Within GGA-PBEsol, interstitial Mg (Mg_i) in diamond cubic silicon in Fd-3m (defect charge of +2) is found to have a distance from Mg to Si (the 4 nearest Si) of 2.50 Å, a stretching force constant between Mg and Si (the 4 nearest Si) of 5.0 eV/Å², a distance from Mg to Si (the 5th to 10th nearest Si) of 2.77 Å and a stretching force constant between Mg and Si (the 5th to 10th nearest Si) of 2.1 eV/Å².